According to GGA-PBEsol, a neutral gallium antisite on the scandium site in ScTaPt₂Ga₂ (Pmc2₁) (24-atom cell) has a density of states within about 0.4 eV of the Fermi level of 0.592 states/eV per atom.
At the HSE06 hybrid DFT level, Hg₂Zn₂Se₂TeS (R3m) shows a calculated band gap of 0.7 eV.
At the GGA-PBEsol level, the (111) surface of bcc Fe (Im-3m) (9.8 Å film) shows a density of states within about 0.2 eV of the Fermi level of 1.161 states/eV per atom, a spin polarisation near the Fermi level of 3.69 % and a largest spin moment on one atom of 2.855 μB.
According to GGA-PBE, a (112̄0)-oriented surface of ScCuS₂ (P3m1) (5.6 Å film) has a surface energy of 0.7 J/m².
At the GGA-PBEsol level, fluorine on the oxygen site (next to 3 In and 1 Mg) in MgCdIn₄O₈ (F4̄3m) (12.5% F) shows a lattice constant a of 9.206 Å, a mean distance from the doped site to its 4 nearest neighbours of 2.377 Å and a change in volume per atom of 3.909 %.
At the PET-OMAD-S+D3(BJ) (machine-learned potential) level, BiSb₃Se₂Te₄ (Pm) (remark: without LO-TO splitting) shows a top optical phonon of 172 cm⁻¹.
At the MACE-MPA-0 (machine-learned potential) level, Ga substituting for Si in 3C-SiC (F-43m) (1 in 16) shows a substitution energy of 1.5 eV.
According to GGA-PBE, the (11-20) surface of PdHfO3 (R-3) (8.2 Å film) (remark: doubtful: the cells may differ in a second way, such as a distortion that only some of them made, so their differences needn't come from the stated change) has a calculated band gap of 0.5 eV.
At the GGA-PBE level, TaNb₃P₄ (C2) shows a volume of 16 Å³ per atom.
According to PBE+D3(BJ), a (111)-oriented surface of MgCd₃ (Pm3̄m) (5.1 Å film) has a density of states within about 0.2 eV of the Fermi level of 0.329 states/eV per atom.
According to GGA-PBE, iron on the aluminum site (site 2 of 3) in In₃Al₃PAs₅ (P3m1) (1 in 9) (remark: doubtful) has a substitution energy of 2.0 eV.
At the r2SCAN meta-GGA level, LaY₂H₆F₃ (R3̄m) shows a volume of 15 Å³ per atom.